Computed values

Task: estimate the DFT-LDA result for the (111) surface plane of Ga$_2$Sc$_6$N (Fm$\bar{3}$m) (20.1 Å film).
Answer: work function 3.96 eV

Task: estimate the HSE result for Zn$_2$HgTe$_3$ (Cc).
Answer: theoretical width of the largest electronic gap close to E$_F$ 1.353 eV and theoretical HOMO-LUMO gap 1.353 eV

Q: What does r²SCAN give for niobium at the hafnium position (Nb$_{Hf}$) in CoRuHfSc (P4mm) (1 in 8)?
A: The density of electronic states g(E) within roughly 0.4 eV on either side of the Fermi level is 0.376 states/eV per atom, the spin polarisation of the electronic states near the Fermi level is 34.54 %, the total magnetization of the cell is 3.534 Bohr magnetons and the maximum site-projected spin moment is 1.228 Bohr magnetons.

Q: What does HSE give for a two-dimensional crystal of Pb$_2$SrO$_2$Cl$_2$ (C2/m) (3 layers)?
A: The average electron effective mass is 0.52 mₑ.

Task: estimate the HSE12s result for CdAs$_2$ (cadmium diarsenide) (P2$_1$/c).
Answer: theoretical minimum vertical band gap 0.622 eV

Task: estimate the r²SCAN result for a neutral copper vacancy (V$_{Cu}$) (next to 4 Cu and 8 Ti) in Cu$_4$AgTi$_3$ (Pmm2) (32-atom cell).
Answer: avg. 1NN radial relaxation around the defect (+ outward, − inward) -0.025 Å and largest host-atom relaxation distance 0.184 Å

Q: What does WC give for a neutral oxygen vacancy (V$_{O}$) (site 3 of 4) in TiHf$_2$SiO$_8$ (Cmm2) (24-atom cell) (remark: doubtful: the moment doesn't fit the electron count, so bands are partly filled on this k-mesh)?
A: The total magnetization of the cell is 1.12 Bohr magnetons and the maximum site-projected spin moment is 0.699 Bohr magnetons.

Q: What does GGA-PBEsol give for AlAuPd$_2$ (P4/mmm)?
A: The density of electronic states g(E) within roughly 0.4 eV on either side of the Fermi level is 0.318 states/eV per atom.

Q: What does GGA-PBEsol give for a two-dimensional crystal of Mo$_6$Ta$_6$S$_{11}$NSe$_{12}$ (remark: doubtful)?
A: The work function is 5.83 eV.

Task: estimate the r²SCAN result for Fe$_3$S$_4$ (triiron tetrasulfide) (C2/m).
Answer: formation energy per atom -0.41 eV per atom

Task: estimate the HSE result for the (10-10) surface of UHg2 (P6/mmm) (17.6 Å film).
Answer: density of electronic states g(E) within roughly 0.2 eV on either side of the Fermi level 0.451 states/eV per atom, spin polarisation of the electronic states near the Fermi level -4.12 % and maximum site-projected spin moment 2.809 Bohr magnetons

Q: What does r²SCAN+SOC give for the (100) surface plane of GaSc$_5$Te$_4$ (I4/m) (9.1 Å film)?
A: The work function is 3.29 eV.

Task: estimate the r²SCAN result for Pd$_3$Ge (Pnma).
Answer: density of electronic states g(E) within roughly 0.4 eV on either side of the Fermi level 0.283 states/eV per atom

Task: estimate the r²SCAN result for Se substituting for C (site 1 of 7) in 21R-SiC (R3m) (3.57% Se).
Answer: lattice parameter a 3.103 Å, lattice constant c 53.43 Å, mean dopant-site bond length (CN = 4) 2.316 Å and atomic volume change ΔΩ/Ω$_0$ 2.664 %

Q: What does rev-vdW-DF2 give for the (11$\bar{2}$0) surface plane of ZnAuMgBa (R3m) (4.7 Å film)?
A: The work function is 2.68 eV.

Task: estimate the DFT-LDA result for Sn$_4$Ge$_{10}$SiC (P1).
Answer: theoretical bandgap energy 0.00 eV

Task: estimate the PET-OMat-S (machine-learned potential) result for silver at the platinum position (Ag$_{Pt}$) (next to 8 Cu and 4 Pt) in Cu$_6$PdPt$_5$ (P2/m) (1 in 10).
Answer: ΔE$_{sub}$ 0.27 eV

Task: estimate the GGA-PBEsol result for a neutral Pd-on-Zn antisite (site 2 of 3) in La2Pd3Zn4Al (P-4m2) (30-atom cell, from the pure elements).
Answer: E$_{form}$ -0.19 eV

Task: estimate the r²SCAN result for GaMn$_2$Cr (P4/mmm) (remark: doubtful).
Answer: volume per atom 14.5 A^3/atom

Task: estimate the vdW-DF-cx result for platinum at the rhodium position (Pt$_{Rh}$) (site 4 of 4) in Rh$_9$Nb$_2$Sc (P4/mmm) (11.1% Pt).
Answer: density of electronic states g(E) within roughly 0.4 eV on either side of the Fermi level 0.742 states/eV per atom

Task: estimate the GGA-PBEsol result for vanadium at the tin position in L12 SnNi$_3$ (1 in 8).
Answer: density of electronic states g(E) within roughly 0.4 eV on either side of the Fermi level 0.681 states/eV per atom

Task: estimate the GGA-PBEsol result for a (100) surface slab of TiWTa$_2$C$_4$ (about 9 Å thick, with Hf for the outermost Ti).
Answer: avg. NN distance r$_{NN}$ 2.103 Å, thickness t measured between outermost atomic centres 6.756 Å and distance from a substituent to the closest unsubstituted atom of the slab 2.179 Å

Q: What does GGA-PBEsol give for lead at the aluminum position (Pb$_{Al}$) (next to 4 Co and 4 Fe) in Al$_4$CoFe$_3$ (P4/mmm) (1 in 16)?
A: The density of electronic states g(E) within roughly 0.4 eV on either side of the Fermi level is 0.941 states/eV per atom, the spin polarisation of the electronic states near the Fermi level is -46.88 %, the total magnetization of the cell is 6.804 Bohr magnetons and the maximum site-projected spin moment is 0.747 Bohr magnetons.

Q: What does r²SCAN give for sulfur at the oxygen position (S$_{O}$) in Li$_2$O (dilithium oxide) (P4$_2$/mnm) (1 in 8)?
A: The ΔE$_{sub}$ is 2.42 eV.

Task: estimate the r²SCAN result for CaAl2Si2-type Mg$_2$BaAs$_2$.
Answer: formation energy per atom -1.16 eV per atom

Q: What does r²SCAN+rVV10 give for W$_2$NCl$_8$ (P$\bar{1}$)?
A: The lattice parameter a is 6.228 Å, the b lattice parameter is 6.293 Å and the lattice constant c is 6.947 Å.

Task: estimate the GGA-PBEsol result for Ti substituting for V in V2WFe (Fm-3m) (1 in 16).
Answer: ΔE$_{sub}$ -0.19 eV

Q: What does PET-OMAD-S (machine-learned potential) give for the (001) surface plane of Au$_2$Ni$_4$Si$_7$ (C2/m) (7.5 Å film)?
A: The surface formation energy is 1.88 J m⁻².

Task: estimate the MACE-MPA-0 (machine-learned potential) result for In$_2$CuNiPd (P3m1).
Answer: polycrystalline shear modulus in the Voigt-Reuss-Hill approximation 34.77 GPa, E$_{VRH}$ 93.06 GPa, c$_{11}$ 147.3 GPa, c$_{12}$ 89.26 GPa, c$_{13}$ 50.51 GPa and c$_{33}$ 188.3 GPa

Task: estimate the PET-OMat-S (machine-learned potential) result for PbCa (P4/mmm).
Answer: volume per atom 30.2 A^3/atom

Task: estimate the GGA-PBEsol result for Ca2YZn3 (P4/mmm) (remark: without LO-TO splitting).
Answer: highest Γ-point phonon frequency 177 cm-1

Q: What does DFT-LDA give for BaIr2 (P4332)?
A: The density of electronic states g(E) within roughly 0.4 eV on either side of the Fermi level is 0.626 states/eV per atom.